Cd2ZnO3 (Imm2) / r2SCAN with spin-orbit coupling / band gap with spin-orbit coupling in r2SCAN 0.23 eV